We ran ωB97X on potassium on the lithium site (6-fold site) in Li$_2$CrCl$_4$ (C2/c) (1 in 8) (remark: not the ground state) and found that its calculated HOMO-LUMO gap is 8.887 eV, its total spin magnetic moment of the cell is 16 Bohr magnetons and its highest spin moment of any atom is 3.693 Bohr magnetons.
We ran r2SCAN+rVV10 on cadmium(II) selenide (CdSe) (Fm$\bar{3}$m) and found that its calculated HOMO-LUMO gap is 0.000 eV.
We ran LDA on tin on the antimony site (site 3 of 4) in Na$_3$InSb$_2$ (P2$_1$/c) (1 in 16) and found that its calculated HOMO-LUMO gap is 0.000 eV.
We ran PBEsol on lead on the indium site (site 3 of 3) in InAlPSb (Pmm2) (1 in 6) and found that its calculated HOMO-LUMO gap is 0.000 eV.
We ran r2SCAN on a neutral Se vacancy (site 1 of 3) in Hg7Se3Te4 (Cm) (42-atom cell) and found that its calculated HOMO-LUMO gap is 0.000 eV.
When neutral V(Li) (12-fold site) in Li7AuN2 (Cmmm, No. 65) (40-site supercell) is calculated with r2SCAN+rVV10, the calculated HOMO-LUMO gap is 0.035 eV.
We ran LDA on Pb substituting for Sn (site 1 of 7) in Sn7Ge6Si3 (Pm) (1 in 14) and found that its calculated HOMO-LUMO gap is 0.000 eV.
We ran r2SCAN on Al substituting for In (site 3 of 4) in In3N2P (R3) (1 in 12) and found that its calculated HOMO-LUMO gap is 0.000 eV.
We ran r2SCAN on Pb substituting for Ga in chalcopyrite CuGaTe2 (I-42d) (1 in 8) and found that its calculated HOMO-LUMO gap is 0.000 eV.
When phosphorus on the nitrogen site (site 1 of 7) in Ta$_2$Nb$_3$V$_2$N$_7$ (P3m1) (14.3% P) is calculated with HSE06, the calculated HOMO-LUMO gap is 0.000 eV.
When S substituting for Sb in zinc-blende InSb (F-43m) (1 in 16) is calculated with vdW-DF3-opt1, the calculated HOMO-LUMO gap is 0.000 eV.
We ran PBEsol on Tl substituting for In in chalcopyrite CuInSe2 (I-42d) (1 in 8) and found that its calculated HOMO-LUMO gap is 0.000 eV.